Task: estimate the AM05 result for W$_2$IrRh$_3$Al$_2$ (Cmmm) (remark: doubtful: it includes the strain energy of another functional's geometry).
Answer: ΔE$_f$ -0.62 eV atom⁻¹

Task: estimate the r2SCAN result for Y$_2$Ag$_2$ZrSnS$_8$ (C2/m).
Answer: ΔE$_f$ -1.39 eV atom⁻¹